{"compound": "vanadium nitride V2N", "space_group": "P-31m", "system": "B interstitial (B_i), in 1 bar B2H6 + 1 bar H2, provided no compound precipitates", "method": "DFT-r2SCAN", "remark": "not checked against measurements; the lowest interstitial has a host atom off its site, which may take a high barrier to reach; in the undisturbed crystal it would dissolve less, bind to vacancies more strongly and perhaps move faster; beyond the dilute limit, so only a formal value", "log10 of the solubility in B atoms per host atom (400 °C)": 0.4, "log10 of the solubility in B atoms per host atom (800 °C)": 2.1}
{"compound": "bixbyite In2O3 exposing an adsorbate-free (111) plane", "system": "O atom (bonded to H and C) of intact adsorbed HCOOH, adsorbed at an areal density of 0.56/nm²", "method": "HSE06 ΔSCF on r2SCAN+rVV10 geometries", "remark": "not checked against measurements; at best metastable, as a reacted form is lower; a bond of the surface opens", "core-level O 1s binding-energy shift (relative to O bonded to H and C in gaseous HCOOH) [eV]": -3.62}
{"compound": "fluorinated α-Al2O3(0001) with 15.3×10¹⁴ F/cm²", "system": "reaction Al* + 3 F* + NH3(g) → Al vacancy + AlF2(NH2)(g) + HF(g) at a top Al atom (originally bonded to 3 O and 3 F), 1.37 nm² supercell", "method": "ωB97M-V//r2SCAN+rVV10", "remark": "r2SCAN+rVV10 missed its lab check on which materials etch", "overall reaction energy per atom removed [eV]": 5.49}
{"compound": "interstitial H in amorphous InGaZnO4 of low density (5.24 g/cm³)", "system": "168-atom sample no. 2", "method": "HSE06 (relaxed in HSE06) + transition-state theory with r2SCAN prefactors", "remark": "a learned potential made the glass; the activation energy is too high, to judge by measurements", "log10 of the defect's diffusivity in cm²/s (at 100 °C, Fermi level at the conduction band minimum, with trapping at charge -1)": -14.7, "log10 of the defect's diffusivity in cm²/s (at 200 °C, Fermi level at the conduction band minimum, with trapping at charge -1)": -12.1, "log10 of the defect's diffusivity in cm²/s (at 300 °C, Fermi level at the conduction band minimum, with trapping at charge -1)": -10.5, "log10 of the defect's diffusivity in cm²/s (at 400 °C, Fermi level at the conduction band minimum, with trapping at charge -1)": -9.3}
{"compound": "monoclinic HfO2", "space_group": "P21/c", "system": "F–In defect pair (FO–InHf), charge +1, spin 1/2, on the O site with 3 Hf at a mean 2.08 Å, about C1 symmetry, nucleus: O with 2 Hf at 2.04 to 2.10 Å and 1 In at 2.09 Å, 2.81 Å from the atom with the most spin", "method": "DFT-HSE06", "principal ¹⁷O hyperfine value (smallest in size) [MHz]": 0.42, "principal ¹⁷O hyperfine value (middle in size) [MHz]": 0.68, "principal ¹⁷O hyperfine value (largest in size) [MHz]": -14.5, "core-polarization part of the isotropic ¹⁷O hyperfine coupling [MHz]": 3.90}
{"compound": "HfS2:N (space group P-3m1) with N substituting 1.04% of S, [N_S] = 3.1×10²⁰ cm⁻³", "system": "bulk layered compound, periodic impurities in the neutral charge state, lattice vectors from r2SCAN+rVV10 before doping, SOC off", "method": "r2SCAN on r2SCAN+rVV10 geometries", "remark": "not checked against measurements", "Fermi level below the valence band edge (undoped host with as many holes in rigid bands) [eV]": 0.061, "density of states at the Fermi level (undoped host with as many holes in rigid bands) [per eV per cm³]": 4.7e+21}
{"compound": "magnesium zinc selenide MgZn7Se8", "space_group": "F-43m", "system": "substitutional Cu on the Mg site (CuMg), atomically ordered alloy", "method": "DD-RSH-CAM", "remark": "this method missed its lab check on levels", "emission width at 300 K (electron capture at charge 0) [eV]": 0.25}
{"compound": "(101)-oriented alpha-cristobalite SiO2 with a silanol number of 4.9 OH/nm2 (all single silanols)", "system": "reaction O-GeH3* + NH3 → O-GeH2(NH2)* + H2 (co-reactant's ligand exchange; following O-H* + Ge2H6 → O-GeH3* + GeH4; the grafted Ge is bonded to one O of the surface; GeH3 = germyl), cell area 1.63 nm²", "method": "r2SCAN+rVV10", "remark": "not checked against measurements", "adsorption energy before reaction (negative if bound) [eV]": -0.73, "reaction energy (from the separated reactants to the separated products) [eV]": -0.39, "reaction energy (from the separated reactants to the adsorbed products, before desorption) [eV]": -0.45, "desorption energy of the gaseous product [eV]": 0.06}
{"compound": "amorphous oxide of In and Ga in the atomic ratio 2:1", "system": "O atom (bonded to 1 In and 2 Ga; 2.98 Å from the defect) at interstitial H (charge -1; as H on metal; nearest metals In at 1.8 Å, In at 1.8 Å, Ga at 3.0 Å, Ga at 3.1 Å and In at 3.3 Å)", "method": "LAK on r2SCAN geometries", "remark": "such values missed their lab check; a learned potential made the glass; usually not the lowest form at this charge", "quadrupole coupling C_Q of ¹⁷O [MHz]": 5.16}
{"compound": "amorphous Ga-Zn oxide (Ga:Zn = 5:1)", "system": "Ga atom (bonded to 5 O; 3.83 Å from the defect) at interstitial H (charge +1; as a hydroxyl; nearest metals Ga at 2.3 Å, Ga at 2.5 Å, Zn at 2.6 Å, Ga at 2.6 Å and Zn at 3.1 Å)", "method": "DFT-r2SCAN", "remark": "not checked against measurements; a learned potential made the glass; without the cell's charged background, about 0.2 eV higher per unit of positive charge; with the core hole its sign may differ", "initial-state Ga 1s binding-energy shift (relative to its element's mean in the defect-free film) [eV]": 0.07, "initial-state Ga 1s binding-energy shift (relative to the same atom without the defect) [eV]": -0.01}
{"compound": "Zn at the Σ3 (112)[1-10] symmetric tilt grain boundary in fcc Ir", "system": "substituting for Ir, 5.52 solute atoms per nm²", "method": "PBEsol + SOC + Landauer transport", "remark": "the same calculation in r2SCAN missed its lab check on pure metals' clean boundaries; may not be converged", "specific resistance added to the clean boundary's [fΩ m²]": 0.413, "specific resistance [fΩ m²]": 1.01, "mean electron reflection probability [%]": 65.9, "Landauer conductance per area [×10¹⁵ S/m²]": 0.6493}
{"compound": "N2O* → N2* + O* on Ru(0001) precovered with 2.9 PF3/nm²", "system": "supercell area of 1.02 nm²", "method": "harmonic transition-state theory on optB88-vdW//rev-vdW-DF2", "remark": "the same calculation in rev-vdW-DF2 missed its lab check on clean surfaces' barriers", "log10 of the forward rate constant in s⁻¹ (200 °C)": 11.6, "log10 of the forward rate constant in s⁻¹ (300 °C)": 11.8, "log10 of the forward rate constant in s⁻¹ (400 °C)": 12.0, "log10 of the backward rate constant in s⁻¹ (300 °C, per site at unit coverages)": -15.2, "log10 of the reaction probability per collision from the gas (300 °C, if the layer doesn't block it)": 0.0}